DFT results

Compound & Symmetry & Case & Theory & Remark & Result \\
\hline
O$_{2}$* → 2 O* on Cl-precovered Rh(111) (6.0 Cl/nm²) & - & 1.01 nm² cell & r2SCAN+rVV10//rev-vdW-DF2 & the same calculation in rev-vdW-DF2 missed its lab check on clean surfaces' barriers; the slab's lower magnetic state isn't used & activation barrier from the adsorbed reactant 0.35 eV; reverse activation barrier from the separately adsorbed products 2.56 eV; energy of the transition state less that on the clean surface, both relative to the gas 0.74 eV \\
one Co adatom at the triangular-microfaceted B step of the Pt(111) surface & - & - & transition-state theory on RPBE with PBEsol's prefactor & the same calculation in r2SCAN+rVV10 missed its lab check on barriers & rate per path of hopping along the step's foot (25 °C) 5.4e+08 s⁻¹; rate per path of hopping along the step's foot (100 °C) 2.7e+09 s⁻¹; rate per path of hopping along the step's foot (250 °C) 1.6e+10 s⁻¹; rate per path of hopping along the step's foot (400 °C) 4.5e+10 s⁻¹ \\
the reaction CH3NCH2* → CH2NCH2* + H* on Mo/Si-terminated tetragonal MoSi2(110) & - & - & rev-vdW-DF2 & this method missed its lab check & activation barrier from the adsorbed reactant 0.90 eV; energy of the transition state relative to the gas-phase reactant -1.25 eV \\
the gas-phase reaction SeH(OiPr) → Se + iPrOH & - & - & CCSD(T)//PBE0-D3(BJ) & not checked against measurements & reaction enthalpy at 298 K 89.9 kJ/mol \\
gas-phase reaction WCl5 + Si(NH2)(OSiH3)3 → W(NH2)Cl4 + SiCl(OSiH3)3 & - & second reactant: a molecular model of an amino group on oxide; surface modeled: silicon oxynitride & ωB97M-V//ωB97X-D3(BJ) & - & Eckart tunneling factor at the highest transition state (100 °C) 1; Eckart tunneling factor at the highest transition state (200 °C) 1; Eckart tunneling factor at the highest transition state (300 °C) 1; Eckart tunneling factor at the highest transition state (400 °C) 1 \\
HCHO/β-Mo$_{2}$N(001) (mixed Mo/N termination) & - & - & r2SCAN+rVV10//rev-vdW-DF2 & the same calculation in rev-vdW-DF2 missed its lab check & adsorption energy (negative if bound) -2.54 eV; formation energy (against CH4(g), H2O(g) and H2(g)) 0.07 eV \\
α-cristobalite SiO2(101) with 4.9 single silanols per nm² & - & Si atom (in C4H11NSi; bonded to N and 2 C, and to O of the surface) of the adsorbed product of the step O-SiMe2(NMe2)* + H → O-SiMe(NMe2)(CH2)* + H2 (earlier: SiMe2(NMe2)2 binds at O-H and loses NMe2 as HNMe2), coverage 0.61 per nm² & PBEsol ΔSCF on r2SCAN+rVV10 geometries & its lab check passed, but had no case like this; the product may have lower forms & core-level Si 2p3/2 binding energy (from the vacuum level of the adsorbate-free surface, calibrated to one measured line) 107.03 eV; core-level Si 2p3/2 binding-energy shift (relative to the substrate's own line) -1.38 eV \\
gaseous CoMe(CO)2 & - & name: dicarbonyl(methyl)cobalt & r2SCAN-D4//ωB97X-D3(BJ) & not checked against measurements; a ground state's spin is unsure & adiabatic ionization energy 7.71 eV \\
pristine Ru(0001) & - & Pt atom (in C9H15Pt; bonded to 8 C) of the adsorbed product of the step Pt(MeCp)Me3 → C9H15Pt* + H* (Pt(MeCp)Me3 dissociates at a C-H bond of the ring's methyl), coverage 0.99 per nm² & PBEsol ΔSCF on r2SCAN+rVV10 geometries & its lab check passed, but had no case like this; its calibration, in a metal, may not carry over; the product may have lower forms; a charge-transfer final state, so the main line may lie higher; less sure for a transition metal in a compound & core-level Pt 4f7/2 binding energy (from the Fermi level, calibrated to one measured line) 73.22 eV \\
gaseous Sb(SiH3)3 & - & name: tris(silyl)antimony & CCSD(T)//ωB97X-D3(BJ) & not checked against measurements & vertical ionization energy 8.90 eV; adiabatic ionization energy 7.85 eV; adiabatic electron affinity 0.27 eV; anion vertical detachment energy 1.43 eV \\
InGaZnO$_{4}$ & #10 & complex formed by silicon at the gallium position and a missing indium atom, Ga and Zn ordered in rows, charge -2, on the In site with 6 O at 2.15 to 2.21 Å, atom: O with 1 Si at 1.65 Å and 2 Zn at 2.04 to 2.05 Å, 1.7 Å from the defect & HSE06 ΔSCF on r2SCAN geometries & such values missed their lab check & core-level O 1s binding-energy shift (relative to the same site in the perfect crystal) 0.17 eV; core-level O 1s binding-energy shift (relative to the mean over O's sites in the perfect crystal) 0.24 eV \\
adsorbate-free α-Al$_{2}$O$_{3}$(0001) & - & etch step *Al + *OH + HF(g) → *Al-F + H2O(g) (HF turning OH into H2O; once the site has reacted with 1 HF), 1.37 nm² cell & RPBE//r2SCAN+rVV10 & not checked against measurements & adsorption energy before reaction (negative if bound) -0.38 eV; reaction energy (from the separated reactants to the separated products, at the best site found) -0.34 eV \\
β-Si$_{3}$N$_{4}$(0001) (NH$_{2}$: 6.0 nm⁻², NH: 6.0 nm⁻²) & - & band of the symmetric N-H stretch of weakly hydrogen-bonded NH2 bonded to Si (7 modes per cell) at the reacting site before the step N-H* + MoF6 → N-MoF5* + HF, 1.5 nm² cell & rev-vdW-DF2 & - & mean length of the stretching bonds 1.021 Å \\
N in fcc Cu at the Σ = 11 symmetric tilt boundary, GB plane (332), rotation axis [1$\bar{1}$0] & - & one solute atom per 1.20 nm² & DFT-r2SCAN & only its sign was checked against measurements & Rice-Wang change in the work of separation per solute atom (negative if embrittling) (solute at its most stable site on either fracture surface) -0.33 eV; change in the work of separation per area (solute at its most stable site on either fracture surface) -0.04 J/m² \\
gaseous SiFBr & - & name: bromofluorosilylene & ωB97X-D3(BJ) & - & Si-F distance 1.606 Å; Si-Br distance 2.242 Å; Br-Si-F angle 100 degrees \\
conversion of adsorbed CH$_{3}$C(CH$_{2}$)CH$_{3}$ and adsorbed oxygen into adsorbed CH$_{3}$C(CH$_{2}$)CH$_{2}$ and adsorbed OH on Mo(111) & - & - & r2SCAN+rVV10//rev-vdW-DF2 & not checked against measurements & reaction energy (each species adsorbed separately) 0.18 eV \\